Crystal, Space group, System, Method, Remark, Result
Si dangling bond (backed by two Si and one O) with added F near the interface of HfO2/SiO2 on Si(001), -, "at a depth of 0.5 Å in Si, measured from interface 4 between its lower (001) face and SiO2", HSE, "one site in one model; the site was built around H, so may be tight; a lower structure may be missing; not checked against measurements", "binding energy ΔEb at EF − EV(Si) = 0 (reference: F interstitial 6.5 Å into the Si, positive for a bound state) 2.73 eV; F binding energy referenced to an interstitial site 6.5 Å inside the Si (Fermi level at the center of the Si bandgap, positive if favorable) 3.54 eV; Eb (relative to F_i at 6.5 Å depth in Si, EF = EC of Si, positive if bound) 3.54 eV"
the reaction Co(tmeda)(C2H5)Cl* → Co(tmeda)(C2H4)Cl* + H* on Al/Co-terminated CoAl(110), -, tmeda: tetramethylethylenediamine, harmonic transition-state theory on rev-vdW-DF2, this method missed its lab check on barriers; a pose with a barely broken bond is lower; the program warned about an electronic state, "log10 kb (s⁻¹ per site, unit coverages) at 300 °C 0.7"
TiCl4 on the fluorinated β-Ga2O3(010) surface carrying 2.9 terminal and 8.7 bridging F atoms per nm², -, "intact molecule, surface coverage 0.73 nm^-2", rev-vdW-DF2//r²SCAN+rVV10, "not checked against measurements; the surface is metastable, as it has a lower form", adsorption energy (negative if bound) -1.15 eV
clean W(110), -, "reaction HfCp(NMe2)3 → C11H22HfN3* + H* (by C-H scission; HfCp(NMe2)3 = (cyclopentadienyl)tris(dimethylamido)hafnium) at a full inhibitor layer of 1,3-dimethylimidazol-2-ylidene (bound by IMe → C5H7N2* + ½ H2; 3.4 per nm²), less one molecule per cell,, 1.48 nm² periodic slab, gas held at 10 Pa", transition-state theory on optB88-vdW//r²SCAN+rVV10, not checked against measurements; with estimated vibrations, "log kb (base 10, backward reaction, s⁻¹) at 250 °C 2.7; log10 of the reaction probability at 250 °C -4.9"
"TiCl4 adsorption on fluorinated bixbyite Y2O3(111), bridging F coverage 3.1 nm⁻²", -, "intact molecule, surface coverage 0.52 nm^-2", HSE06-D3//r²SCAN+rVV10, "not checked against measurements; partly dissociated, with a bond stretched by over 18%; a bond of the surface opens", adsorption energy (negative if bound) -3.08 eV
amorphous indium-gallium oxide (3:1 In:Ga), -, "In atom (neighbours O at 2.07, 2.10, 2.13, 2.17, 2.19 and 2.37 Å; nearest metal Ga at 3.09 Å; 5.01 Å from the defect) at an O vacancy (charge +1; the missing O was bonded to 3 In and 1 Ga; nearest metals In at 2.1 Å, In at 2.1 Å, Ga at 2.4 Å, In at 2.6 Å and In at 3.6 Å)", LAK on r²SCAN geometries, a learned potential made the glass; it may ionize in a larger cell; this form is never the stable one in HSE06, s-like net spin within the atom's PAW radius 0.004 electrons; p-orbital spin population in the atom's PAW sphere 0.003 electrons; on-site d spin population (PAW sphere) 0.001 electrons
amorphous Al2O3 surface bearing 7.2 OH groups per nm², -, "MoCl5 adsorbed on a full inhibitor layer of (dimethylamino)dimethyl(octyl)silane (bound by SiMe2(nOct)(NMe2) + H* → SiC10H23* + C2H7N; 2.7 per nm²), less one molecule per cell,, slab cell with a surface area of 1.11 nm²", transition-state theory on HSE06-D3(BJ)//r²SCAN+rVV10, "not checked against measurements; energies may be too low, as the slab itself rearranged; it binds more strongly between the inhibitors; one patch of a glass that a learned potential made; rates may be too high at low temperature; the slab has a lower form; with estimated vibrations", Arrhenius desorption activation energy of the intact molecule at 400 °C 0.85 eV; log10 of the molecular desorption rate constant in s⁻¹ at 250 °C 8.3; log10 of the molecular desorption rate constant in s⁻¹ at 400 °C 10.2; log10 of the molecular desorption rate constant in s⁻¹ at 550 °C 11.3
amorphous InGaZnO4, -, "In atom (bonded to 4 O and 1 H; to 5 O without the defect; 1.97 Å from the defect) at an O vacancy holding one H (charge -1; as H on metal; the missing O was bonded to 1 In and 2 Zn; nearest metals Zn at 1.9 Å, In at 2.2 Å, Zn at 2.4 Å, Ga at 3.0 Å and Zn at 3.5 Å)", HSE06 on r²SCAN geometries, "such values missed their lab check, which had only other elements; a learned potential made the glass; metals trap two of the electrons, and in HSE06 such forms are almost never as stable as charge +1", ¹¹⁵In NMR quadrupolar coupling parameter C_Q -173 MHz
MoO2Br2* → MoOBr2* + O* on Mo(110) precovered with 10.7 NH/nm², -, lateral cell area: 1.12 nm², harmonic transition-state theory on optB88-vdW//rev-vdW-DF2, "the same calculation in rev-vdW-DF2 missed its lab check on clean surfaces' barriers; the layer rearranges into a higher form than its reference, and a lower one may exist; no saddle, and the path may rise further; may be too fast, as any rise to the separated fragments isn't counted", "log10 k_fwd (s⁻¹) at 200 °C 6.1; log10 k_fwd (s⁻¹) at 300 °C 7.3; log10 k_fwd (s⁻¹) at 400 °C 8.0; log10 of the probability of reaction per impinging gas molecule at 300 °C, provided the layer does not block it 0.0"
cubic Al2Ca, Fd-3m, calcium vacancy, r²SCAN, this method missed its lab check on diffusion in compounds, "diffusion energy barrier 0.68 eV; diffusion activation energy Q, E_f + Em, stoichiometric composition at 300 °C 2.14 eV"
"AlN(10-10), with one NH2 on each top Al and one H on each top N", -, "band of the symmetric N-H stretch of NH2 bonded to Al and Hf (one mode per cell) at the reacting site after the step N-H* + HfCl4 → N-HfCl3* + HCl, 0.9 nm² cell", GGA-PBEsol, the product may have lower forms, vibrational frequency in the harmonic approximation 3308 1/cm
Ce-alloyed polar Pca2₁ ZrO2 with Ce on 6.25% of cation sites, -, "(111) film, +1% biaxial strain, Zr30Ce2O64 SQS cell, single domain, axis 1 = long axis, axis 3 ∥ P (fluorite reference)", DFT-LDA, not checked against measurements, e33 -1.68 C/m2; e31 -1.31 C/m2; e32 -1.69 C/m2; e15 -0.16 C/m2; e24 0.80 C/m2
the reaction Ta(NH3)Br3* → Ta(NH2)Br3* + H* on N-terminated ε-TaN(10-11), -, -, harmonic transition-state theory on optB88-vdW//rev-vdW-DF2, the same calculation in rev-vdW-DF2 missed its lab check on barriers, "log10 k_fwd (s⁻¹) at 200 °C 3.7; log10 k_fwd (s⁻¹) at 300 °C 5.2; log10 k_fwd (s⁻¹) at 400 °C 6.3; log10 kb (s⁻¹ per site, unit coverages) at 300 °C -5.7"
the aqueous cleavage of the Si-N bond of Si(NH2)3-NH2 (a cluster model of silicon nitride) by F⁻, -, "3 further explicit waters, etchant at 1 mol/L, associative path", PBE0-D3(BJ)/SMD//B3LYP-D4, this method missed its lab check, "product-complex free energy at 25 °C, referenced to the free reactants 2.1 kJ/mol"
amorphous indium-zinc oxide (1:1 In:Zn), -, "O atom (neighbours Zn at 1.94 Å (which has 4 O), In at 2.09 Å (5 O), In at 2.24 Å (6 O), Zn at 2.27 Å (4 O); 1.68 Å from the defect) at an O vacancy (charge +2; the missing O was bonded to 1 In and 3 Zn; nearest metals Zn at 1.9 Å, In at 2.1 Å, Zn at 2.2 Å, Zn at 3.1 Å and Zn at 3.2 Å), 1 eV broadening, energies calibrated against the measured ZnO peak", r²SCAN with a full core hole, such values missed their lab check; a learned potential made the glass, "photon energy at which the O K-edge absorption cross section first reaches 0.25 Mb 531.25 eV; center of gravity of the O K-edge absorption from 528 to 548 eV 538.22 eV; E_peak (O K-edge XAS, peak 1 of 3) 533.9 eV; photon energy of O K-edge absorption peak 2 of 3 537.8 eV; energy of the 3rd of 3 absorption maxima at the oxygen K edge 541.8 eV"
monoclinic HfO2, P2_1/c, "nitrogen substitutional on oxygen adjacent to a tin substitutional on hafnium, charge -1, on the O site with 4 Hf at 2.14 to 2.25 Å, atom: Sn with 6 O at 2.05 to 2.54 Å and 1 N at 2.06 Å, part of the defect", PBEsol ΔSCF on r²SCAN geometries, "such values missed their lab check, which had only other elements", Sn 3d XPS chemical shift vs. Sn on the Hf site (q = 0) -0.57 eV
the gas-phase dissociative ionization e⁻ + ZnH(iPr) → Zn(iPr)⁺ + H + 2 e⁻, -, -, r²SCAN-D4//ωB97X-D3(BJ), not checked against measurements, thermodynamic threshold (T = 0 K) 9.97 eV
SiO2 layer on Si(001), -, "Si dangling bond (backed by three Si, a centre of the Pb family) near the interface, 0.9 Å into the Si from interface 1, total charge +1, reaction: Si-H + H in a bond of the channel → bare Si + H2", HSE, one path at one site in one model; the H2 is bound to the site; may include a change elsewhere in the stack; this method missed its lab check, "reactant-state energy measured from the separated neutral dangling bond, H2 in vacuum and a hole at the valence band maximum of silicon -0.69 eV; E(TS) w.r.t. isolated neutral DB + gas-phase H2 + hole at E_VBM(Si) 0.59 eV; product-state energy referenced to the neutral dangling bond alone, gaseous H2 and a hole at the valence band edge of Si 0.14 eV"
rock-salt ScAs, Fm-3m, r2SCAN structure, LAK, -, ballistic conductance per unit area across the (001) plane 0.128 ×10¹⁵ S/m²; ballistic conductance per unit area across the (110) plane 0.131 ×10¹⁵ S/m²; ballistic conductance per unit area across the (111) plane 0.133 ×10¹⁵ S/m²
amorphous indium-zinc oxide (1:3 In:Zn), -, "O atom (bonded to 1 In and 4 Zn; 2.58 Å from the defect) at an O vacancy holding one H (charge -1; as H on metal; the missing O was bonded to 2 In and 2 Zn; nearest metals Zn at 1.8 Å, In at 2.0 Å, In at 2.3 Å, Zn at 2.4 Å and Zn at 3.3 Å)", r²SCAN, "such values missed their lab check; a learned potential made the glass; it may ionize in a larger cell; metals trap two of the electrons, and in HSE06 such forms are almost never as stable as charge +1", ¹⁷O quadrupole coupling constant (C_Q) -1.88 MHz; EFG tensor asymmetry 0.69
diamond-cubic Ge, Fd-3m, interstitial N, r²SCAN, -, "d_min(N–Ge), q = -1 1.80 angstrom"
gaseous ReH4, -, name: rhenium tetrahydride, ωB97M-V//ωB97X-D3(BJ), -, proportion of Re 5d character in the extra electron's orbital in the optimised anion structure 50 %; proportion of H 1s character in the extra electron's orbital in the optimised anion structure 45 %; contribution from outside the free atoms' occupied shells to the extra electron's orbital in the optimised anion 5 %; root-mean-square radius of the excess electron's orbital at the optimized anion geometry 1.7 angstrom
reaction Rh(cod)Cp(g) + 13 (CH3)2NNH2(g) → Rh(s) + 13 CH3NCH2(g) + 13 HCN(g) + 43/2 H2(g), -, "cod: 1,5-cyclooctadiene", r²SCAN+rVV10//rev-vdW-DF2, "this method missed its lab check, putting depositions too far uphill", "reaction energy (electronic) 27.61 eV; free energy of reaction, ΔGr, at 200 °C and a partial pressure of 1 bar for each gas -2.23 eV; free energy of reaction, ΔGr, at 300 °C and a partial pressure of 1 bar for each gas -7.13 eV; free energy of reaction, ΔGr, at 400 °C and a partial pressure of 1 bar for each gas -12.11 eV"
tellurium-doped InAs (F-43m) with a dopant concentration of 6.6×10²⁰ atoms/cm³ (3.7% of the arsenic replaced), -, "neutral dopants in a periodic supercell, lattice constants fixed at the undoped r2SCAN+rVV10 values, without SOC", r²SCAN, not checked against measurements, "EV(doped) − EV(undoped) with the host cores aligned -0.060 eV; retained spectral weight at the valence band maximum (VBM) 99 %; percentage contribution of tellurium to the valence band maximum (VBM) 2.7 %; shift of the conduction band minimum on doping, referenced to the host atomic cores -0.022 eV; unfolded weight at the conduction band edge Ec 99 %; percentage contribution of tellurium to the conduction band minimum (CBM) 1.0 %"
an extra O atom in amorphous Ir45Ta55, -, "in one cell, at the most stable site, with nearby atoms Ta 2.05, Ta 2.07, Ta 2.08, Ta 2.10 Å away", r²SCAN, a learned potential made the glass, frequency of the lowest of three localized O vibrations with the host held fixed 376 1/cm; second-highest of the three vibrational frequencies of O in the frozen host 437 1/cm; wavenumber of the highest of three localised oxygen modes in a rigid host 578 1/cm
1T-HfS2, P-3m1, "tantalum in an interstitial position, with Δμ_Ta = 0 eV relative to the elemental phase", r²SCAN+rVV10 with HSE06 band edges, a lower state may be missing; not converged with the cell's size; an unsure finite-size correction; not checked against measurements, E_form at the VBM (q = +5) -4.38 eV
Mo/N-terminated β-Mo2N(001) with adsorbed MoCl4, -, -, RPBE//rev-vdW-DF2, the same calculation in rev-vdW-DF2 missed its lab check, adsorption energy E_ads (negative = bound) -3.81 eV; formation energy E_f with respect to solid molybdenum and gaseous HCl and H2 -4.50 eV
a-InGaZnO (In:Ga:Zn = 2:1:1), -, "O atom (bonded to 2 In and 2 Zn; 2.44 Å from the defect) at an O vacancy (charge +2; the missing O was bonded to 2 In, 1 Ga and 1 Zn; nearest metals Zn at 2.2 Å, Ga at 2.4 Å, In at 2.4 Å, In at 2.6 Å and Zn at 3.5 Å)", LAK on r²SCAN geometries, such values missed their lab check; a learned potential made the glass, ¹⁷O quadrupole coupling constant (C_Q) 2.12 MHz
"Ti(NMe2)4 adsorbed on Ru(0001), with a full layer of H in fcc hollows", -, "coverage 0.99 per nm², intact", r²SCAN+rVV10, "not checked against measurements; at best metastable, as a reacted form is lower in r2SCAN+rVV10", adsorption energy (negative if bound) -0.96 eV
clean Ir(111), -, "C atom (in CH3; bonded to 3 H, and to Ir of the surface) of the adsorbed product of the step SiMe3* → SiMe2* + Me* (earlier: SiMe3(NMe2) dissociates at its bond to NMe2), coverage = 0.98/nm2", RPBE ΔSCF on r²SCAN+rVV10 geometries, not checked against measurements; the product may have lower forms, C 1s core-level shift vs. C bound to 3 H and Si in gas-phase DMATMS after adding the work function of the adsorbate-free surface -1.40 eV
Mo_W+V_Se defect complex in free-standing 2H-WSe2 single layer, -, -, r²SCAN+rVV10+SOC, such values missed their lab check, ε(0/-1) − Ev 1.11 eV; Ec − ε(0/-1) 0.31 eV; ε(0/-1) − E_vac -3.98 eV
hexagonal LaHg3, P6_3/mmc, r2SCAN lattice parameters and atomic positions, HSE, -, Fermi velocity averaged over the Fermi surface 6.33 ×10⁵ m/s